[r2SCAN+U+rVV10] FeZrCl₆ (P3̄1c, no. 163) (remark: the magnetic order is undecided): net magnetic moment μ = 0.00 μ_B/atom
[r2SCAN+rVV10] RbGaGe₂S₆ (P1, no. 1): net magnetic moment μ = 0.00 μ_B/atom
[r2SCAN+rVV10] Na2AuBi (P41212): net magnetic moment μ = 0.00 μ_B/atom
[r2SCAN+rVV10] Tl2PbF6 (Fm-3m): net magnetic moment μ = 0.00 μ_B/atom
[DFT (r2SCAN)] Hf₂Rh₂SiTe (P4̄m2, no. 115): net magnetic moment μ = 0.00 μ_B/atom
[DFT (r2SCAN)] HfNiOs2 (P4/mmm): net magnetic moment μ = 0.00 μ_B/atom
[DFT (r2SCAN)] Ta₂Os (I4/mcm, no. 140): net magnetic moment μ = 0.00 μ_B/atom
[DFT (r2SCAN)] hafnium carbodiimide (C2/c, no. 15): net magnetic moment μ = 0.00 μ_B/atom
[r2SCAN+U] LiCoSbO₄ (P2₁/m, no. 11): net magnetic moment μ = 0.00 μ_B/atom
[hybrid DFT (HSE06)] CaCdO₂ (I4₁/amd, no. 141): net magnetic moment μ = 0.00 μ_B/atom
[DFT (r2SCAN)] K₄Au₂Te (Cmmm, no. 65): net magnetic moment μ = 0.00 μ_B/atom
[DFT (PBE)] TlHg3O2F3 (Cm): net magnetic moment μ = 0.00 μ_B/atom